Computed values

We ran MVS on a (11$\bar{2}$0)-oriented surface of rhombohedral Y$_2$PtTe (space group R3m, no. 160) (film 10.3 angstroms in thickness) and found that its work function is 3.3 eV.
When a two-dimensional structure of trigonal TiSnPtSe$_6$ (space group P312, no. 149) (4 ML) is calculated with r²SCAN+rVV10, the mean distance to the nearest neighbour is 2.537 Å, the height between the outermost atoms is 21.35 Å and the mean spacing of the layers is 6.125 Å.
We ran HSE06 hybrid DFT on a neutral Sb-on-V antisite in NbVGe2Sb2 (space group P4mm) (24-atom cell, from the pure elements) (remark: doubtful: it includes the strain energy of another functional's geometry) and found that its formation energy is 4.9 eV.
We ran GGA-PBEsol on Ta substituting for La (3-fold site) in LaB2C (space group R-3m) (1 in 6) and found that its density of states within about 0.4 eV of the Fermi level is 0.250 states/eV per atom.